Simulation summary

ωB97M-V//ωB97X-D3(BJ) gives the gas-phase dissociative electron attachment e⁻ + MoCp(allyl)(CO) → MoCp(CO) + allyl⁻ (remark: not checked against measurements; a ground state's spin is unsure) a thermodynamic threshold energy at 0 K of 2.93 eV.
r²SCAN-D4//ωB97X-D3(BJ) predicts that the gas-phase dissociative electron attachment e⁻ + Si(SiH3)F → Si(SiH3) + F⁻ (remark: not checked against measurements) has a thermodynamic threshold energy at 0 K of 2.58 eV.